Within PBEsol against the same structure, MgPtGe in F-43m (compare: structure) is found to have a PBEsol energy above the lower-energy polymorph reported for this attempt of 70 meV/atom.